With r2SCAN+rVV10, we obtain for orthorhombic ThGeTe4 in Cmc21 an average volume per atom of 33.7 Å^3/atom.